DFT results

When K4Sb3 in Cmcm, orthorhombic is calculated with r²SCAN+rVV10, the per-atom electron population of the occupied K(3p) states is 6.0, the band center ε_3p − E_F of occupied K states is -14.80 eV, the per-atom electron population of the occupied Sb(5s) states is 1.7, the band center ε_5s − E_F of occupied Sb states is -8.54 eV, the per-atom electron population of the occupied Sb(5p) states is 4.0 and the band center ε_5p − E_F of occupied Sb states is -1.60 eV. When La4Ni3Pt in Pmm2, orthorhombic is calculated with DFT (r2SCAN), the per-atom electron population of the occupied La(5d) states is 2.3, the band center ε_5d − E_F of occupied La states is -2.12 eV, the per-atom electron population of the occupied La(4f) states is 0.2, the band center ε_4f − E_F of occupied La states is -1.76 eV, the per-atom electron population of the occupied Ni(3d) states is 8.9 and the band center ε_3d − E_F of occupied Ni states is -1.73 eV.